[DFT-r2SCAN] TaLaBa2O6 in C2/m, Ta-site Pb (PbTa), 1-in-4 replacement: total spin moment m_s of the cell = 1 μ_B, maximum atom-resolved spin moment = 0.158 μ_B
[r2SCAN+rVV10] MnMgRbCl6 in C2, (100)-oriented surface, 6.5 Å thick film: E_vac − E_CBM = 6.35 eV
[DFT-r2SCAN] ZnZrY in Cmcm, neutral interstitial Zr (Zr_i), 36-site supercell, all Δμ = 0 relative to the elemental phases: energy of formation = 2.83 eV
[DFT-PBEsol] Cu5YLa4 in P4/mmm, (110)-oriented surface, 10.0 Å thick film: surface energy σ = 0.88 J/m2
[DFT-HSE06] NiAg2Sr2O2Se2 in I4/mmm, (100)-oriented surface, 5.9 Å thick film: maximum atom-resolved spin moment = 1.716 μ_B
[PET-OMat-S (machine-learned potential)] HfSiSe4 in I4_1/a: K_0 = 78 GPa
[BEEF-vdW] CaAuZn2 in Cmcm, (001) surface, 10.2 Å film (remark: doubtful: it includes the strain energy of another functional's geometry): surface energy σ = 0.80 J/m2
[DD-RSH-CAM] ordered Mg0.75Hg0.25Se in P-43m, Se-site Sb (SbSe), 1-in-16 replacement (remark: doubtful: the run may have ended in a false, metastable or unconverged electronic or spin state): calculated max. energy gap near E_F = 1.398 eV, calculated gap between the highest occupied and lowest unoccupied levels = 0.000 eV
[DFT-HSE06] beta-NaFeO2-type SnMgN2, (100)-oriented surface, 11.8 Å thick film: average nearest-neighbor distance = 2.013 angstrom, vertical distance between the film's topmost and bottommost nuclei = 9.864 angstrom, shortest interatomic contact = 1.957 angstrom
[DFT-PBEsol] Pt8Co in I4/mmm, (110)-oriented surface, 11.7 Å thick film: DOS near E_F (about ±0.2 eV) = 1.414 states/eV per atom, spin polarization P close to the Fermi level = -27.44 %, maximum atom-resolved spin moment = 2.131 μ_B
[DFT-PBEsol] Mg3Rh2NiIn3 in P-62m: elastic constant C44 = 42.68 GPa, Poisson's ratio (Voigt–Reuss–Hill average) = 0.329, v_L (polycrystal) = 4.512 km s⁻¹, transverse wave speed c_T in a polycrystalline solid = 2.276 km s⁻¹, elastic-constant Debye temperature T_D = 294.6 K
[rMS-RPBEl] zircon-type VGdO4: maximum atom-resolved spin moment = 6.813 μ_B
[r2SCAN-L] AlCo3Sc2 in P6_3/mmc (remark: doubtful: it includes the strain energy of another functional's geometry): E_form = -0.41 eV per atom
[DFT-HSE06] Sn5Ge7 in P2, neutral Ge vacancy (VGe) (site 2 of 4), 24-atom cell, Sn-rich growth conditions (remark: doubtful: it includes the strain energy of another functional's geometry): energy of formation = 1.95 eV
[optPBE-vdW] In2Sr3As4 in C2/m, neutral Sr vacancy (VSr) (10-fold site), 27-site supercell: calculated max. energy gap near E_F = 0.244 eV, calculated gap between the highest occupied and lowest unoccupied levels = 0.000 eV
[DFT-PBEsol] Hf2Nb2WC5 in R3m, N substituting for C (next to 3 Hf and 3 W), 1 in 20: energy of substitution = -1.32 eV
[DFT-PBEsol] InAl5PAs5 in R3: volume per atom = 23.3 Å^3/atom
[DFT-PBEsol] In2Ir2Sr in P4/nmm: volume per atom = 22.1 Å^3/atom
[DFT-r2SCAN] AgPdO3 in Cmmm, neutral Ag on the Pd site (AgPd), 30-site supercell (remark: doubtful: the average over energy may be far from the value at the Fermi level itself, and can even change the other way): DOS near E_F (about ±0.4 eV) = 0.405 states/eV per atom
[r2SCAN+SOC] AlCu2Ti in Fm-3m, Al-site Sn (SnAl), 1-in-8 replacement: DOS near E_F (about ±0.4 eV) = 0.444 states/eV per atom
[WC] Al3Ti4 in Cmmm, neutral Al vacancy (VAl), 28-site supercell: DOS near E_F (about ±0.4 eV) = 0.795 states/eV per atom
[r2SCAN+D3(BJ)-ATM+SOC] Sc4InSnC2 in P-6m2, Ta substituting for Sc (site 1 of 2), 1 in 16: DOS near E_F (about ±0.4 eV) = 0.391 states/eV per atom
[DFT-PBEsol] GaIn2P3 in Pmm2: unit-cell edge length a = 4.046 angstrom, lattice parameter b = 12.16 angstrom, unit-cell edge length c = 5.737 angstrom
[DFT (LDA)] AlCuRhSc in F-43m, Rh-site Pd (PdRh), 1-in-8 replacement: DOS near E_F (about ±0.4 eV) = 0.544 states/eV per atom